First-principles data

According to RPBE, a (110) surface slab of CoFe (slab thickness of about 8 Å) has a magnetic moment of 2.2 μB/atom.

According to MACE-MPA-0 (machine-learned potential), the (100) surface of ZrHf3O8 [Cmmm] (6.8 Å film) has a surface energy of 0.7 J/m2.

According to DFT-LDA, the (010) face of PdSeS [Pca21, #29] (17.1 Å thick film) has a work function of 5.3 eV.

At the WC level, a 2D form of ScBi2SbTe6 [Cm, #8] (2-layer slab) shows an electron effective mass of 0.19 m_e.